Computed values

Calculations on TiTaO4 (I41md) with PBEsol yield a DOS within ~0.4 eV of EF of 0.515 states/eV per atom, a spin polarization P close to the Fermi level of 36.97 % and a maximum site-projected spin moment of 0.403 μ_B.